rhombohedral Cu₃Si₂ (R3̄m); r2SCAN; Cu 3d contribution to N(E_F) in states per eV per Cu atom 0.095; Si 3p contribution to N(E_F) in states per eV per Si atom 0.26
perovskite CaRhO₃ (Pnma); r2SCAN; Ca 3d contribution to N(E_F) in states per eV per Ca atom 0.030; Rh 4d contribution to N(E_F) in states per eV per Rh atom 0.90; O 2p contribution to N(E_F) in states per eV per O atom 0.25
tetragonal Ti₂NbPtN (P4/mmm); r2SCAN; Ti 3d contribution to N(E_F) in states per eV per Ti atom 0.83; Nb 4d contribution to N(E_F) in states per eV per Nb atom 0.67; Pt 5d contribution to N(E_F) in states per eV per Pt atom 0.30; N 2p contribution to N(E_F) in states per eV per N atom 0.035
monoclinic InSn₃ (P2₁/m); r2SCAN; In 5s contribution to N(E_F) in states per eV per In atom 0.11; In 5p contribution to N(E_F) in states per eV per In atom 0.31; Sn 5s contribution to N(E_F) in states per eV per Sn atom 0.087; Sn 5p contribution to N(E_F) in states per eV per Sn atom 0.37
tetragonal MgPd₂Ga₂ (P4/mbm); r2SCAN; Pd 4d contribution to N(E_F) in states per eV per Pd atom 0.12; Ga 4s contribution to N(E_F) in states per eV per Ga atom 0.042; Ga 4p contribution to N(E_F) in states per eV per Ga atom 0.26
cubic Au₄BiSb (F4̄3m); r2SCAN; Au 5d contribution to N(E_F) in states per eV per Au atom 0.042; Bi 6s contribution to N(E_F) in states per eV per Bi atom 0.018; Bi 6p contribution to N(E_F) in states per eV per Bi atom 0.40; Sb 5s contribution to N(E_F) in states per eV per Sb atom 0.031; Sb 5p contribution to N(E_F) in states per eV per Sb atom 0.43
hexagonal MgAu₂Al (P6₃/mmc); r2SCAN; Au 5d contribution to N(E_F) in states per eV per Au atom 0.055; Al 3p contribution to N(E_F) in states per eV per Al atom 0.38
hexagonal LaRh₂Al₉ (P6/mmm); r2SCAN; La 5d contribution to N(E_F) in states per eV per La atom 0.83; La 4f contribution to N(E_F) in states per eV per La atom 0.15; Rh 4d contribution to N(E_F) in states per eV per Rh atom 0.25; Al 3p contribution to N(E_F) in states per eV per Al atom 0.10
Hf3Cu2Ga4 (Cm); r2SCAN; Hf 5d contribution to N(E_F) in states per eV per Hf atom 0.83; Cu 3d contribution to N(E_F) in states per eV per Cu atom 0.14; Ga 4s contribution to N(E_F) in states per eV per Ga atom 0.016; Ga 4p contribution to N(E_F) in states per eV per Ga atom 0.18
orthorhombic LuThPd₂ (Amm2); r2SCAN; Lu 5d contribution to N(E_F) in states per eV per Lu atom 0.75; Lu 4f contribution to N(E_F) in states per eV per Lu atom 0.001; Th 6d contribution to N(E_F) in states per eV per Th atom 1.07; Th 5f contribution to N(E_F) in states per eV per Th atom 0.34; Pd 4d contribution to N(E_F) in states per eV per Pd atom 0.11
monoclinic BaY₂Ni₄Ga₂ (C2/m); r2SCAN; Ba 5d contribution to N(E_F) in states per eV per Ba atom 0.44; Y 4d contribution to N(E_F) in states per eV per Y atom 0.72; Ni 3d contribution to N(E_F) in states per eV per Ni atom 0.59; Ga 4s contribution to N(E_F) in states per eV per Ga atom 0.027; Ga 4p contribution to N(E_F) in states per eV per Ga atom 0.60
Zr3Pd4P4 (Immm); r2SCAN; Zr 4d contribution to N(E_F) in states per eV per Zr atom 0.62; Pd 4d contribution to N(E_F) in states per eV per Pd atom 0.14; P 3p contribution to N(E_F) in states per eV per P atom 0.10
AuCu3-type NdPt₃; r2SCAN; Nd 5d contribution to N(E_F) in states per eV per Nd atom 0.26; Pt 5d contribution to N(E_F) in states per eV per Pt atom 0.68
tetragonal Ti₃RuIr₂ (P4/mmm); r2SCAN; Ti 3d contribution to N(E_F) in states per eV per Ti atom 0.83; Ru 4d contribution to N(E_F) in states per eV per Ru atom 0.21; Ir 5d contribution to N(E_F) in states per eV per Ir atom 0.42
orthorhombic LaYPtAu (Amm2); r2SCAN; La 5d contribution to N(E_F) in states per eV per La atom 0.88; La 4f contribution to N(E_F) in states per eV per La atom 0.10; Y 4d contribution to N(E_F) in states per eV per Y atom 0.77; Pt 5d contribution to N(E_F) in states per eV per Pt atom 0.11; Au 5d contribution to N(E_F) in states per eV per Au atom 0.049
TiW (Pmmn); r2SCAN; Ti 3d contribution to N(E_F) in states per eV per Ti atom 1.07; W 5d contribution to N(E_F) in states per eV per W atom 0.57
rhombohedral La₇SbBr₁₂ (R3̄); r2SCAN+rVV10; La 5d contribution to N(E_F) in states per eV per La atom 0.81; La 4f contribution to N(E_F) in states per eV per La atom 0.13; Sb 5s contribution to N(E_F) in states per eV per Sb atom 0.001; Sb 5p contribution to N(E_F) in states per eV per Sb atom 0.049; Br 4p contribution to N(E_F) in states per eV per Br atom 0.041
monoclinic Sc₄Mo₂In₃C₃ (C2/c); r2SCAN; Sc 3d contribution to N(E_F) in states per eV per Sc atom 0.37; Mo 4d contribution to N(E_F) in states per eV per Mo atom 0.65; In 5s contribution to N(E_F) in states per eV per In atom 0.054; In 5p contribution to N(E_F) in states per eV per In atom 0.21; C 2p contribution to N(E_F) in states per eV per C atom 0.10
orthorhombic Zr₃CuZn₃ (Imm2); r2SCAN; Zr 4d contribution to N(E_F) in states per eV per Zr atom 1.01; Cu 3d contribution to N(E_F) in states per eV per Cu atom 0.12; Zn 3d contribution to N(E_F) in states per eV per Zn atom 0.018
monoclinic MnPd₄Sb (C2/m); r2SCAN; Mn 3d contribution to N(E_F) in states per eV per Mn atom 0.25; Pd 4d contribution to N(E_F) in states per eV per Pd atom 0.31; Sb 5s contribution to N(E_F) in states per eV per Sb atom 0.098; Sb 5p contribution to N(E_F) in states per eV per Sb atom 0.52
Hg4Te3S (R3m); r2SCAN+rVV10; Hg 5d contribution to N(E_F) in states per eV per Hg atom 0.005; Te 5s contribution to N(E_F) in states per eV per Te atom 0.00; Te 5p contribution to N(E_F) in states per eV per Te atom 0.064; S 3p contribution to N(E_F) in states per eV per S atom 0.008
HfTiMo4 (F-43m); r2SCAN; Hf 5d contribution to N(E_F) in states per eV per Hf atom 0.38; Ti 3d contribution to N(E_F) in states per eV per Ti atom 0.59; Mo 4d contribution to N(E_F) in states per eV per Mo atom 0.40
trigonal Zr₁₀Ga₆C (P3̄1m); r2SCAN; Zr 4d contribution to N(E_F) in states per eV per Zr atom 1.04; Ga 4s contribution to N(E_F) in states per eV per Ga atom 0.016; Ga 4p contribution to N(E_F) in states per eV per Ga atom 0.26; C 2p contribution to N(E_F) in states per eV per C atom 0.16
tetragonal V₅Cr₄Mn (P4/mmm); r2SCAN; V 3d contribution to N(E_F) in states per eV per V atom 0.82; Cr 3d contribution to N(E_F) in states per eV per Cr atom 0.57; Mn 3d contribution to N(E_F) in states per eV per Mn atom 0.35
monoclinic Y₂RhSi₂ (C2/m); r2SCAN; Y 4d contribution to N(E_F) in states per eV per Y atom 0.49; Rh 4d contribution to N(E_F) in states per eV per Rh atom 0.47; Si 3p contribution to N(E_F) in states per eV per Si atom 0.21
orthorhombic Zr₄PtN₂ (Cmcm); r2SCAN; Zr 4d contribution to N(E_F) in states per eV per Zr atom 0.62; Pt 5d contribution to N(E_F) in states per eV per Pt atom 0.36; N 2p contribution to N(E_F) in states per eV per N atom 0.092
orthorhombic Pd₄Zn₈In (Pmm2); r2SCAN; Pd 4d contribution to N(E_F) in states per eV per Pd atom 0.27; Zn 3d contribution to N(E_F) in states per eV per Zn atom 0.006; In 5s contribution to N(E_F) in states per eV per In atom 0.084; In 5p contribution to N(E_F) in states per eV per In atom 0.35
tetragonal FePd₆Sb (P4/mmm); r2SCAN; Fe 3d contribution to N(E_F) in states per eV per Fe atom 0.40; Pd 4d contribution to N(E_F) in states per eV per Pd atom 0.31; Sb 5s contribution to N(E_F) in states per eV per Sb atom 0.028; Sb 5p contribution to N(E_F) in states per eV per Sb atom 0.34
triclinic Pd₁₃Se₂ (P1̄); r2SCAN; Pd 4d contribution to N(E_F) in states per eV per Pd atom 0.78; Se 4p contribution to N(E_F) in states per eV per Se atom 0.46
monoclinic SiBiP (Cc); r2SCAN+rVV10; Si 3p contribution to N(E_F) in states per eV per Si atom 0.011; Bi 6s contribution to N(E_F) in states per eV per Bi atom 0.023; Bi 6p contribution to N(E_F) in states per eV per Bi atom 0.34; P 3p contribution to N(E_F) in states per eV per P atom 0.025
triclinic RbBaFe₂Br₈ (P1̄); r2SCAN+U+rVV10; Ba 5d contribution to N(E_F) in states per eV per Ba atom 0.036; Fe 3d contribution to N(E_F) in states per eV per Fe atom 2.78; Br 4p contribution to N(E_F) in states per eV per Br atom 0.24
triclinic YSc₃Hf (P1̄); r2SCAN; Y 4d contribution to N(E_F) in states per eV per Y atom 0.67; Sc 3d contribution to N(E_F) in states per eV per Sc atom 0.84; Hf 5d contribution to N(E_F) in states per eV per Hf atom 0.98